Calculated properties

| formula | case | functional | remark | binding energy of occupied level 1, counted from the highest, with levels of like energy grouped [eV] | binding energy of occupied level 2, counted from the highest, with levels of like energy grouped [eV] | binding energy of occupied level 3, counted from the highest, with levels of like energy grouped [eV] | binding energy of occupied level 4, counted from the highest, with levels of like energy grouped [eV] | binding energy of occupied level 5, counted from the highest, with levels of like energy grouped [eV] | binding energy of occupied level 6, counted from the highest, with levels of like energy grouped [eV] |
|---|---|---|---|---|---|---|---|---|---|
| gaseous Rh(OH)2 | name: dihydroxorhodium | G0W0@ωB97X-D3(BJ)//ωB97X-D3(BJ) | not checked against measurements | 9.4 | 9.5 | 10.1 | 11.0 | 11.0 | 11.5 |